r2SCAN+rVV10 gives Fr2CdSnPo4 (Fddd) a volume of 46.4 Å^3/atom.
r2SCAN predicts that the sodium silver tin oxide Na2Ag2SnO4 (No. 12) has a volume of 15.2 Å^3/atom.
PBE gives LiCoAs (P4/nmm) a volume of 14.3 Å^3/atom.
r2SCAN gives the calcium chromium ruthenium oxide Ca2CrRuO6 (No. 11) a volume of 11.0 Å^3/atom.